Computed values

compound; space group; case; theory; calculated band gap [eV]; experiment
SnMgSSe; R3m; -; mBJ; 0.96; -
ZnMgGeSiO6; R3; -; LDA; 3.29; -
Ga4PSb3; Amm2; -; PBE; 0.00; -
InGa2AlAs4; R3m; -2% uniaxial strain along [0001]; PBE+D4; 0.28; -
wurtzite SiGe; P6_3mc; -; rSCAN; 0.66; Si0.5Ge0.5 (alloy, amorphous): optical gap 1.45 eV (film, hydrogenated a-Si,Ge:H, about 50 at.% Ge, glow discharge, Tauc plot)
FeMgF4; Cmmm; -2.25% uniaxial strain along [001], other dimensions held; rSCAN; 0.00; -
Sn2Hg2S2TeSe; Pmm2; -; HSE06; 0.00; -
GeSi2O6; C2; +2% biaxial strain in the (001) plane; PBE; 4.29; -
BiSbSe2Te; -; sheet; HSE06@PBE; 1.32; -
macedonite (lead titanate); -; -; PBE; 1.58; -
Ga3P2N; -; 2D sheet; RPBE; 0.76; -
ZrMoC2; R-3m; -3.6% uniaxial strain along [0001]; LDA; 0.00; -